LDA gives ordered ZrBr1.5Cl2.5 (P1, #1) a mixing energy relative to ZrCl4 and ZrBr4 in the P2/c structure of 2.914 meV/atom.
PBE+D3(BJ) predicts that ZrBr2Cl2 (P2, #3) has a mixing energy relative to ZrCl4 and ZrBr4 in the P2/c structure of 2.383 meV/atom.